First-principles data

formula; system; method; remark; result
polar orthorhombic (Pca21) HfO2 with N on 3.12% of the anion sites and H on 3.12% of the anion sites; stress-free, Hf32O60N2H2 cell, lowest unconstrained path found for polarization reversal in 32 formula units; DFT-PBEsol; not checked against measurements; polarization reversal barrier 58.1 meV per formula unit
H/Ge(110) at a coverage of one H on every top-layer Ge atom; "etch step (*Ge)(*GeH)GeCl2 + HCl(g) → (*Ge)GeCl3 + *GeH2 (HCl breaking the Ge-Ge chain bond; once the site has reacted with 1 HCl), 1.36 nm² cell"; rev-vdW-DF2//r2SCAN+rVV10; not checked against measurements; "adsorption energy of the pre-reaction complex (negative if exothermic) -0.30 eV; reaction energy E_rxn of product formation at the best site located, referenced to infinitely separated reactants 0.66 eV"
As vacancy near the interface of pseudomorphic In0.5Al0.5As on In0.5Ga0.5As(001); 9.5 Å into the In0.5Ga0.5As from interface 2, at a site bonded to 2 Ga + 2 In; DFT-HSE06; "one site in one model; one charge is only metastable; the defect moves or rebonds away from this site; not converged with the cell's size; this method missed its lab check"; "Fermi level position above the In0.5Al0.5As VBM where the stable charge state changes between -2 and -3 1.2 eV; Ec − E(-2/-3), In0.5Al0.5As 0.13 eV"
bare cubic TaN(100), distorted; "surface Ta atom (bonded to 5 N, and to I of the adsorbate; 0.6 Å below the adsorbate-free surface's top heavy atom; one of 4 alike) beside reacted SiI4 (split into I2Si (on Ta) and 2 × I (on Ta)), coverage 0.65 per nm²"; PBEsol ΔSCF on r2SCAN+rVV10 geometries; "its lab check passed, but had no case like this; the thin slab distorts; the surface is metastable, as it has a lower form; the slab is probably too thin, so it may be 0.4 eV off; other products may be lower"; EB(Ta 4f7/2) − EB(substrate Ta 4f7/2) -0.11 eV